Computed values

Crystal	Symmetry	Theory	Remark	Result
C<sub>10</sub>H<sub>6</sub>CuN<sub>4</sub>O<sub>4</sub>	P2<sub>1</sub>/c, No. 14	r2SCAN+rVV10	-	magnetization M 0.04 μB per atom
copper tin chloride Cu<sub>2</sub>SnCl<sub>6</sub>	R3, No. 146	r2SCAN + spin-orbit coupling	-	valence-band spin splitting 18 meV; α (VB spin splitting) 0.06 eV Å; spin-orbit-induced spin splitting in the conduction band 0.00 meV
titanium palladium antimonide TiPd<sub>8</sub>Sb<sub>2</sub>	Immm, No. 71	r²SCAN	-	minimum Ti–Pd interatomic distance 2.66 Å; minimum Pd–Sb interatomic distance 2.68 Å
VSbS3	Pnma	r2SCAN+rVV10	-	energy above the hull (EAH) 0.0 meV/atom; E<sub>coh</sub> 4.19 eV/atom; density 4.34 g/cm3; SOC-corrected formation energy -0.792 eV/atom
La-Au-Zn compound La<sub>2</sub>Au<sub>2</sub>Zn	C2/m, No. 12	r²SCAN	-	enthalpy of formation -0.76 eV/atom
PuP<sub>2</sub>S<sub>6</sub>	P4<sub>2</sub>/m, No. 84	r2SCAN+rVV10	-	unsigned on-site spin magnetic moment (Pu, w/ SOC) 3.89 μ_B
MnAlW2O8	P-1	r2SCAN+U	-	Mn 3d PDOS per atom integrated over occupied states 5.1; band center ε_3d − E<sub>VBM</sub> of occupied Mn states -2.98 eV; Al 3p PDOS per atom integrated over occupied states 0.6; band center ε_3p − E<sub>VBM</sub> of occupied Al states -6.52 eV; W 5d PDOS per atom integrated over occupied states 3.1; band center ε_5d − E<sub>VBM</sub> of occupied W states -5.91 eV
Zr12PdZn3	P4/mmm	r²SCAN	-	optical absorption per unit volume of a small spherical particle in water between 400 and 700 nm 17 μm²/μm³; optical absorption per unit volume of a small spherical particle in water between 700 and 1350 nm 3.7 μm²/μm³
Na3TmCl6	R-3	HSE	4f levels left out	calculated smallest direct gap 7.00 eV
SrLa3Fe	Pm-3m	r²SCAN	-	enthalpy of formation 0.18 eV/atom
Pd-Zn-Bi compound Pd<sub>6</sub>ZnBi	P4/mmm, No. 123	r²SCAN	-	elastic constant C<sub>11</sub> 184 GPa; elastic constant C<sub>12</sub> 142 GPa; elastic constant C<sub>13</sub> 142 GPa; elastic constant C<sub>33</sub> 181 GPa; elastic constant C<sub>44</sub> 62.6 GPa; elastic constant C<sub>66</sub> 56.4 GPa
rubidium cobalt oxide Rb<sub>3</sub>CoO<sub>4</sub>	Imm2, No. 44	r2SCAN+U	-	calculated E<sub>gap</sub> 1.61 eV
Mn-Ir compound Mn<sub>5</sub>Ir	C2/m, No. 12	r²SCAN	-	calculated E<sub>gap</sub> 0.00 eV
LiSrLaO3	Pnma	r²SCAN	-	minimum Li–O interatomic distance 1.92 Å; minimum La–O interatomic distance 2.42 Å; minimum Sr–O interatomic distance 2.53 Å
La-Ru-Ir-Ga compound LaRuIrGa<sub>2</sub>	I-4m2, No. 119	r²SCAN	-	interband imaginary permittivity ε″ at 0.5 eV 60; interband imaginary permittivity ε″ at 0.75 eV 55; interband imaginary permittivity ε″ at 1 eV 32; interband imaginary permittivity ε″ at 1.25 eV 30; interband imaginary permittivity ε″ at 1.5 eV 29; interband imaginary permittivity ε″ at 2 eV 21
silver gold chloride Ag<sub>3</sub>AuCl<sub>8</sub>	C2/m, No. 12	r2SCAN+rVV10	-	atomic volume 24.2 Å^3/atom
C5H4CuN3O	Pnma	r2SCAN+rVV10	-	minimum C–H interatomic distance 1.08 Å; minimum C–O interatomic distance 1.19 Å; minimum C–N interatomic distance 1.20 Å; minimum Cu–N interatomic distance 1.96 Å
ordered K<sub>0.25</sub>Na<sub>0.75</sub>PaO<sub>3</sub>	Im-3, No. 204	r²SCAN	-	electric field gradient V<sub>zz</sub> at K 0.00 ×10²¹ V/m²; electric field gradient V<sub>zz</sub> at Na 2.18 ×10²¹ V/m²; EFG asymmetry parameter η at the Na site 0.05; modulus of the sodium nuclear quadrupole coupling e²Qq/h 5.47 MHz; highest zero-field quadrupole resonance frequency of the Na nuclei 2.74 MHz; electric field gradient V<sub>zz</sub> at Pa 3.01 ×10²¹ V/m²
Y-Co-Cu-Al compound Y<sub>2</sub>CoCuAl<sub>4</sub>	Amm2, No. 38	r²SCAN	-	average Y Bader charge 1.58 e; average Co Bader charge -3.37 e; average Cu Bader charge -2.70 e; average Al Bader charge 0.73 e
barium mercury protactinium bromide BaHgPaBr<sub>6</sub>	P-31c, No. 163	HSE	-	calculated smallest direct gap 2.86 eV
lanthanum yttrium oxide La<sub>3</sub>YO<sub>6</sub>	R-3, No. 148	r2SCAN shifted to the HSE06 gap	-	threshold energy for direct absorption of 1 per micrometer 5.70 eV; calculated offset of the absorption onset above the band gap 0.32 eV; threshold energy for direct absorption of 10 per micrometer 6.19 eV; α<sub>dir</sub>(589 nm) 0.00 per μm; photovoltaic efficiency limit of a 0.5 μm film from direct optical transitions 0.0 %
CsMn2GeI8	C2/m	r2SCAN+U+rVV10	-	Cs 5p PDOS per atom integrated over occupied states 6.0; centre of gravity of the occupied Cs 5p states with respect to the Fermi energy -7.65 eV; Mn 3d PDOS per atom integrated over occupied states 5.2; centre of gravity of the occupied Mn 3d states with respect to the Fermi energy -3.97 eV; Ge 4s PDOS per atom integrated over occupied states 1.8; centre of gravity of the occupied Ge 4s states with respect to the Fermi energy -7.40 eV
BaGa2GeSe6	P1	r2SCAN+rVV10	-	elastic constant C<sub>11</sub> 69.3 GPa; elastic constant C<sub>12</sub> 19.4 GPa; elastic constant C<sub>13</sub> 12.3 GPa; elastic constant C<sub>22</sub> 64.5 GPa; elastic constant C<sub>23</sub> 21.0 GPa; elastic constant C<sub>33</sub> 67.4 GPa
Mo-Rh-Pt compound MoRh<sub>5</sub>Pt<sub>2</sub>	Pbam, No. 55	r²SCAN	-	total DOS at the Fermi energy calculated with SOC 1.00 per eV per atom
zinc indium chloride ZnInCl<sub>3</sub>	P1, No. 1	r2SCAN+rVV10	-	enthalpy of formation -1.25 eV/atom
Sm2CoMnO6	P21/c	r2SCAN+U	-	magnetic moment at the cobalt sites with 4f moments omitted 2.53 μ_B; magnetic moment at the manganese sites with 4f moments omitted 2.75 μ_B
Ca-Ag-Ga-Al compound CaAgGa<sub>2</sub>Al<sub>2</sub>	P-3m1, No. 164	r²SCAN	-	colour parameter L* 82; a* value -3; yellowness (b*) 0.00; CIELAB chroma 3
Ba<sub>2</sub>Zr<sub>6</sub>PCl<sub>17</sub>	I4/m, No. 87	r2SCAN+rVV10	-	energy above the hull (EAH) 45 meV/atom; E<sub>coh</sub> 4.81 eV/atom; density 3.69 g/cm3
Fe<sub>2</sub>P<sub>5</sub>O<sub>16</sub>	P2/c, No. 13	r2SCAN+U	-	site-projected magnetic moment of Fe 3.98 μ_B
CaCu4Ga6	P-6m2	r²SCAN	-	density of electronic states at ε<sub>F</sub> 0.30 per eV per atom
yttrium cobalt telluride Y<sub>6</sub>CoTe<sub>2</sub>	Amm2, No. 38	r2SCAN+rVV10	-	Y-4d N(E<sub>F</sub>) per eV per Y atom 0.93; Co-3d N(E<sub>F</sub>) per eV per Co atom 0.51; Te-5s N(E<sub>F</sub>) per eV per Te atom 0.008; Te-5p N(E<sub>F</sub>) per eV per Te atom 0.061
CrNi6Al	P4/mmm	r²SCAN	-	bare intraband plasma frequency ħω_p 3.27 eV; smallest principal value of unscreened ħω_p 2.78 eV; lowest plasmon energy 12.76 eV; LSPR quality factor −ε′/ε″ (λ = 633 nm) 0.37; fraction of incident sunlight absorbed by an opaque specimen 33 %; luminous transmittance of a 10 nm thick film 15 %